Calculated properties

At the r2SCAN-D4/SMD//B3LYP-D4 level, the aqueous oxidation of the Si-H bond of SiF3-H by peracetic acid with HF (3 further explicit waters, etchant at 1 mol/L, its parts already together, multistep oxidation) (remark: this method missed its lab check) shows a largest free energy barrier at 25 °C measured from the reactants or any preceding on- or off-pathway minimum of 38.5 kJ mol⁻¹ and a log10 k (Eyring, per bond, k in s⁻¹, 25 °C, 1 M preassociated etchant) of 6.0.

According to r2SCAN+rVV10, the reaction Cd* + F* + HI(g) → CdI* + HF(g) at a top Cd atom (originally bonded to 7 F) on (111) facet of CdF$_{2}$ (periodic surface cell, 1.50 nm² in area) (remark: not checked against measurements) has a reaction energy for uptake of the ligand of -1.22 eV.

According to PW6B95-D3(BJ)//ωB97X-D3(BJ), the reactant complex of the gas-phase protolysis Nb(N(CH3)2)5 + HCOOH → Nb(N(CH3)2)4(HCOO) + HN(CH3)2 (singlet) (remark: not checked against measurements) has an enthalpy at 298 K with respect to the infinitely separated reactants of -37.0 kJ mol⁻¹.

According to r²SCAN, an O atom (bonded to 2 In and 1 Zn; 3.97 Å from the defect) at an O vacancy with one H 2.2 Å away (charge -1; as H on metal; the missing O was bonded to 1 In and 3 Zn; the metals nearest to the vacant site are Zn at 1.6 Å, In at 1.9 Å, Zn at 2.1 Å, Zn at 2.2 Å and Zn at 3.2 Å) in amorphous indium-zinc oxide (1:3 In:Zn) (remark: such values missed their lab check; a learned potential made the glass; the structure isn't a minimum in HSE06; it may ionize in a larger cell; metals trap two of the electrons, and in HSE06 such forms are almost never as stable as charge +1; the sign means little, as η is near 1) has a C_Q(¹⁷O) of 3.87 MHz and a quadrupolar asymmetry of 0.91.

At the RPBE//rev-vdW-DF2 level, the surface reaction AlH$_{3}$(ads) + NiCl$_{2}$(ads) → AlH$_{3}$Cl(ads) + NiCl(ads) on Al-terminated NiAl(100) (remark: this method puts whole depositions too far uphill) shows a Δ$_{r}$E for separately adsorbed species of -0.25 eV.

According to BEEF-vdW on rev-vdW-DF2 geometries, an ordered monolayer of the sulfonic acid C10H5F17O3S (R-SO3H → RSO3* + H*, R = 1H,1H,2H,2H-perfluorodecyl, H* on a surface anion) on bare monoclinic ZrO2(-111) (3.38 molecules per nm², 3 per cell) (remark: this kind of calculation missed its lab check; such changes were mostly too negative) has a work function shift ΔΦ on coating (vacuum-level step, excluding band bending) of 0.79 eV.

At the HSE06 level, a defect pair of a gallium vacancy defect and an aluminum atom occupying a zinc lattice site in IGZO in #10 (cation-ordered structure, total magnetic moment 1 μB for q = -1 and 0 μB for q = -2) (remark: one charge is never the lowest (negative U); the same atoms are lower as another defect; such values missed their lab check) shows a Franck–Condon shift d$_{FC}$ in charge state -1, from the geometry of charge state -2 of 0.87 eV, a Huang–Rhys factor S for relaxation in charge state -1 from the geometry of charge state -2 of 28, an effective phonon energy ħΩ in charge state -1, along the -1/-2 configuration coordinate of 25 meV, a Franck–Condon shift d$_{FC}$ in charge state -2, from the geometry of charge state -1 of 1.27 eV, a Huang–Rhys factor S for relaxation in charge state -2 from the geometry of charge state -1 of 35 and an effective phonon energy ħΩ in charge state -2, along the -1/-2 configuration coordinate of 33 meV.

According to binary-encounter-Bethe (BEB) theory on Hartree-Fock orbitals with an ωB97M-V threshold, gaseous Mn(CO)2 (name: dicarbonylmanganese) (remark: not checked against measurements) has a total cross section for ionization by electron impact at 8 eV of 0.324 Å², a total cross section for ionization by electron impact at 10 eV of 0.783 Å², a total cross section for ionization by electron impact at 12 eV of 1.17 Å² and a total cross section for ionization by electron impact at 15 eV of 1.69 Å².

According to HSE06-D3(BJ)//r2SCAN+rVV10 with a ωB97M-V cluster correction, the etch step (*Si)2(*SiH)Si(NH2) + HBr(g) → (*Si)2(*SiH)SiBr + NH3(g) (HBr replacing NH2) on Si(100)-(2×1) surface with one NH$_{2}$ and one H per dimer (all NH$_{2}$ on the same side of the dimer row) (simulation box with 1.18 nm² in-plane area) (remark: r2SCAN+rVV10 missed its lab check on barriers; a higher saddle may lie on the way; a lower path may exist; the saddle covers only a later part of the step; the saddle covers only part of the step) has a backward activation energy E$_{a}$,b (adsorbed products as reference) of 0.49 eV.

At the r²SCAN level, an O atom (bonded to 1 In and 2 Ga; 2.87 Å from the defect) at an O vacancy (charge 0; the missing O was bonded to 1 In and 2 Ga; nearest metals Ga at 1.5 Å, In at 1.9 Å, Ga at 2.2 Å, Ga at 3.4 Å and Ga at 3.5 Å) in amorphous In-Ga-Zn oxide (In:Ga:Zn = 3:2:1) (remark: not checked against measurements; a learned potential made the glass; with the core hole its sign may differ) shows an initial-state O 1s core-level binding energy shift relative to the O average in the defect-free film of -0.08 eV and an initial-state ΔBE(O 1s) vs. the same atom without the defect of -0.07 eV.

According to HISS, H-decorated O vacancy near the interface of amorphous ZrO$_{2}$ on amorphous Al$_{2}$O$_{3}$ (distance from interface 1 into the amorphous Al$_{2}$O$_{3}$: 0.9 Å) (remark: one site in one model; includes a wider rearrangement of the stack; not checked against measurements) has a detachment energy of hydrogen as a free atom, with the charge state staying at 0 of 2.73 eV and a dissociation energy for release of a free H atom, E$_{F}$ = E$_{CBM}$ of a-ZrO$_{2}$ of 2.73 eV.

At the ωB97X-D3(BJ) level, gaseous ZrCl3(dmae) (name: trichloro(2-dimethylaminoethoxo)zirconium) shows a zero-point vibrational energy (ZPVE) of 4.113 eV.